Q: What does r2SCAN give for BaYSi<sub>2</sub> (Cmcm, No. 63)?
A: The EFG tensor eigenvalue V<sub>zz</sub> for Ba is -11.4 ×10²¹ V/m², the η<sub>Q</sub>(Ba) is 0.46, the absolute value of the nuclear quadrupole coupling constant of barium is 65.3 MHz, the highest zero-field quadrupole resonance frequency of the Ba nuclei is 33.8 MHz, the EFG tensor eigenvalue V<sub>zz</sub> for Y is 4.44 ×10²¹ V/m² and the η<sub>Q</sub>(Y) is 0.92.

Q: What does r2SCAN give for PdPtAuB (R3m, No. 160)?
A: The EFG tensor eigenvalue V<sub>zz</sub> for Pt is -9.70 ×10²¹ V/m² and the η<sub>Q</sub>(Pt) is 0.00.

Task: estimate the r2SCAN result for Zr3Ir2CuZnGa2 (Amm2).
Answer: EFG tensor eigenvalue V<sub>zz</sub> for Ir 41.2 ×10²¹ V/m², η<sub>Q</sub>(Ir) 0.11, absolute value of the nuclear quadrupole coupling constant of iridium 813 MHz and highest zero-field quadrupole resonance frequency of the Ir nuclei 408 MHz

Task: estimate the r2SCAN result for Ti<sub>2</sub>AuSn (P4/mmm, No. 123).
Answer: EFG tensor eigenvalue V<sub>zz</sub> for Au -28.7 ×10²¹ V/m² and η<sub>Q</sub>(Au) 0.00

Q: What does r2SCAN+U give for AuIn<sub>2</sub>PuO<sub>8</sub> (C2/m, No. 12)?
A: The EFG tensor eigenvalue V<sub>zz</sub> for Au is 5.41 ×10²¹ V/m², the η<sub>Q</sub>(Au) is 0.65, the absolute value of the nuclear quadrupole coupling constant of gold is 71.6 MHz and the highest zero-field quadrupole resonance frequency of the Au nuclei is 38.2 MHz.

Q: What does r2SCAN give for CoIrTe6 (R-3)?
A: The EFG tensor eigenvalue V<sub>zz</sub> for Ir is -1.84 ×10²¹ V/m² and the η<sub>Q</sub>(Ir) is 0.00.

Q: What does r2SCAN give for SrIrAs (P2<sub>1</sub>3, No. 198)?
A: The EFG tensor eigenvalue V<sub>zz</sub> for Ir is 24.4 ×10²¹ V/m² and the η<sub>Q</sub>(Ir) is 0.00.

Q: What does r2SCAN give for SrIr<sub>4</sub>Sn<sub>6</sub> (I-42m, No. 121)?
A: The EFG tensor eigenvalue V<sub>zz</sub> for Ir is 7.82 ×10²¹ V/m² and the η<sub>Q</sub>(Ir) is 0.66.

Task: estimate the r2SCAN result for BaHg<sub>2</sub> (P6/mmm, No. 191).
Answer: EFG tensor eigenvalue V<sub>zz</sub> for Hg 34.9 ×10²¹ V/m², η<sub>Q</sub>(Hg) 0.00, absolute value of the nuclear quadrupole coupling constant of mercury 326 MHz and highest zero-field quadrupole resonance frequency of the Hg nuclei 163 MHz

Q: What does r2SCAN give for YPtCu (Cmcm, No. 63)?
A: The EFG tensor eigenvalue V<sub>zz</sub> for Pt is 15.6 ×10²¹ V/m² and the η<sub>Q</sub>(Pt) is 0.79.

Q: What does r2SCAN give for ScPt<sub>2</sub>In (Cmcm, No. 63)?
A: The EFG tensor eigenvalue V<sub>zz</sub> for Pt is 21.1 ×10²¹ V/m² and the η<sub>Q</sub>(Pt) is 0.96.

Q: What does r2SCAN+rVV10 give for AuSbSe<sub>3</sub> (C2/m, No. 12)?
A: The EFG tensor eigenvalue V<sub>zz</sub> for Au is 15.1 ×10²¹ V/m², the η<sub>Q</sub>(Au) is 0.33, the absolute value of the nuclear quadrupole coupling constant of gold is 200 MHz and the highest zero-field quadrupole resonance frequency of the Au nuclei is 102 MHz.

Task: estimate the r2SCAN+rVV10 result for CrIrTe<sub>4</sub> (C2/m, No. 12).
Answer: EFG tensor eigenvalue V<sub>zz</sub> for Ir -4.82 ×10²¹ V/m² and η<sub>Q</sub>(Ir) 0.15

Task: estimate the r2SCAN result for Mg<sub>4</sub>PtZn<sub>2</sub> (R-3m, No. 166).
Answer: EFG tensor eigenvalue V<sub>zz</sub> for Pt 5.02 ×10²¹ V/m² and η<sub>Q</sub>(Pt) 0.00

Q: What does r2SCAN give for Sr<sub>2</sub>IrPt<sub>3</sub>Ga<sub>4</sub> (P-4m2, No. 115)?
A: The EFG tensor eigenvalue V<sub>zz</sub> for Ir is 14.3 ×10²¹ V/m² and the η<sub>Q</sub>(Ir) is 0.00.

Q: What does r2SCAN give for HfPdAu (Cmmm)?
A: The EFG tensor eigenvalue V<sub>zz</sub> for Au is -9.43 ×10²¹ V/m² and the η<sub>Q</sub>(Au) is 0.50.

Q: What does r2SCAN give for SrAgAu<sub>2</sub>In (I-4m2, No. 119)?
A: The EFG tensor eigenvalue V<sub>zz</sub> for Au is -22.1 ×10²¹ V/m², the η<sub>Q</sub>(Au) is 0.43, the absolute value of the nuclear quadrupole coupling constant of gold is 293 MHz and the highest zero-field quadrupole resonance frequency of the Au nuclei is 151 MHz.

Task: estimate the r2SCAN result for BaPtSnSi2 (I4mm).
Answer: EFG tensor eigenvalue V<sub>zz</sub> for Pt 5.06 ×10²¹ V/m² and η<sub>Q</sub>(Pt) 0.00

Task: estimate the r2SCAN result for YMg<sub>2</sub>Au<sub>2</sub>Zn<sub>2</sub> (R-3m, No. 166).
Answer: EFG tensor eigenvalue V<sub>zz</sub> for Au 20.6 ×10²¹ V/m², η<sub>Q</sub>(Au) 0.00, absolute value of the nuclear quadrupole coupling constant of gold 272 MHz and highest zero-field quadrupole resonance frequency of the Au nuclei 136 MHz

Task: estimate the r2SCAN result for BaSrPt<sub>2</sub>Ga<sub>2</sub> (P-3m1, No. 164).
Answer: EFG tensor eigenvalue V<sub>zz</sub> for Pt 23.4 ×10²¹ V/m² and η<sub>Q</sub>(Pt) 0.00

Q: What does r2SCAN give for CrIr<sub>4</sub>CuGa<sub>2</sub> (P4/mmm, No. 123)?
A: The EFG tensor eigenvalue V<sub>zz</sub> for Ir is 5.20 ×10²¹ V/m² and the η<sub>Q</sub>(Ir) is 0.77.

Task: estimate the r2SCAN result for La<sub>2</sub>PtCu<sub>3</sub>Ga<sub>4</sub> (P-4m2, No. 115).
Answer: EFG tensor eigenvalue V<sub>zz</sub> for Pt -2.32 ×10²¹ V/m² and η<sub>Q</sub>(Pt) 0.00

Task: estimate the r2SCAN result for SrIrIn (C2/m, No. 12).
Answer: EFG tensor eigenvalue V<sub>zz</sub> for Ir 5.16 ×10²¹ V/m² and η<sub>Q</sub>(Ir) 0.33

Task: estimate the r2SCAN result for Hf6Pt7Al16 (Fm-3m).
Answer: EFG tensor eigenvalue V<sub>zz</sub> for Hf 9.97 ×10²¹ V/m², absolute value of the nuclear quadrupole coupling constant of hafnium 812 MHz and highest zero-field quadrupole resonance frequency of the Hf nuclei 174 MHz